crystal & case & functional & remark & bond dissociation energy at 0 K [eV] \\
\hline
reaction TiFCl$_2$(g) → TiCl$_2$(g) + F(g) & - & r2SCAN-D4//ωB97X-D3(BJ) & not checked against measurements & 6.26 \\
reaction V(O)H$_3$(g) → V(O)H$_2$(g) + H(g) & - & B2GP-PLYP-D3(BJ)//ωB97X-D3(BJ) & not checked against measurements & 2.33 \\
gas-phase dissociation Al(iBu)Cl2 → Al(iBu)Cl + Cl & - & B2GP-PLYP-D3(BJ)//ωB97X-D3(BJ) & not checked against measurements & 5.03 \\
gas-phase dissociation ZrCl3(OEt) → ZrCl3 + OEt & - & ωB97M-V//ωB97X-D3(BJ) & not checked against measurements; a structure keeps a stray imaginary mode & 4.94 \\
the gas-phase dissociation Co(O2CH) → Co + O2CH & - & r2SCAN-D4//ωB97X-D3(BJ) & not checked against measurements & 3.67 \\
reaction TaCl(NH$_2$)(g) → TaCl(g) + NH$_2$(g) & - & B2GP-PLYP-D3(BJ)//ωB97X-D3(BJ) & not checked against measurements; a ground state's spin is unsure; spin-contaminated & 4.67 \\
the gas-phase dissociation BaMe2 → BaMe + CH3 & - & ωB97M-V//ωB97X-D3(BJ) & not checked against measurements & 2.15 \\
gas-phase dissociation BH2Ph → BHPh + H & - & B2GP-PLYP-D3(BJ)//ωB97X-D3(BJ) & not checked against measurements & 4.44 \\
the gas-phase dissociation MoMe(CO)2 → MoMe(CO) + CO & - & CCSD(T)//ωB97X-D3(BJ) & not checked against measurements; some of this molecule's thresholds have a large triples correction & 1.66 \\
gas-phase dissociation SnCl2(NEtMe) → SnCl(NEtMe) + Cl & - & r2SCAN-D4//ωB97X-D3(BJ) & not checked against measurements & 2.46 \\
gas-phase dissociation IrMe(CO)4 → IrMe(CO)3 + CO & - & PBE0-D3(BJ)//ωB97X-D3(BJ) & not checked against measurements & 1.05 \\
the gas-phase dissociation GaMe3(C2H4) → GaMe2(C2H4) + CH3 & - & CCSD(T)//ωB97X-D3(BJ) & not checked against measurements & 2.78 \\
gas-phase dissociation GeCl2(SMe2) → GeCl(SMe2) + Cl & - & PBE0-D3(BJ)//ωB97X-D3(BJ) & not checked against measurements & 3.99 \\
reaction GeHFCl$_2$(g) → GeHFCl(g) + Cl(g) & - & r2SCAN-D4//ωB97X-D3(BJ) & not checked against measurements & 3.97 \\
gas-phase dissociation SiMe2Br → SiMe2 + Br & - & CCSD(T)//ωB97X-D3(BJ) & not checked against measurements & 3.02 \\
reaction C$_2$F$_3$Br(g) → CF$_2$CBr(g) + F(g) & parent molecule: bromotrifluoroethylene & B2GP-PLYP-D3(BJ)//ωB97X-D3(BJ) & not checked against measurements & 4.94 \\
the gas-phase dissociation CF3SO3H → SO2(OH) + CF3 & parent molecule: trifluoromethanesulfonic acid & r2SCAN-D4//ωB97X-D3(BJ) & not checked against measurements & 2.59 \\
the gas-phase dissociation CHF2CF2CH2F → CH2FCF2 + CHF2 & parent molecule: 1,1,2,2,3-pentafluoropropane & PBE0-D3(BJ)//ωB97X-D3(BJ) & not checked against measurements & 3.70 \\
reaction TiCl$_3$(NH$_3$)(g) → TiCl$_3$(g) + NH$_3$(g) & - & CCSD(T)//ωB97X-D3(BJ) & not checked against measurements; some of this molecule's thresholds have a large triples correction & 1.30 \\
the gas-phase dissociation (CF3)2C=CH2 → CF3CCH2 + CF3 & parent molecule: hexafluoroisobutene & PBE0-D3(BJ)//ωB97X-D3(BJ) & not checked against measurements & 4.32 \\
the gas-phase dissociation AlF3(thf) → AlF2(thf) + F & thf: tetrahydrofuran & PBE0-D3(BJ)//ωB97X-D3(BJ) & not checked against measurements & 6.91 \\
gas-phase dissociation SiMe(OH) → SiMe + OH & - & ωB97M-V//ωB97X-D3(BJ) & not checked against measurements & 5.30 \\
reaction TaCl$_2$Br$_3$(g) → TaClBr$_3$(g) + Cl(g) & - & B2GP-PLYP-D3(BJ)//ωB97X-D3(BJ) & not checked against measurements & 3.67 \\
the gas-phase dissociation OsO3 → OsO2 + O & - & ωB97M-V//ωB97X-D3(BJ) & not checked against measurements & 5.98 \\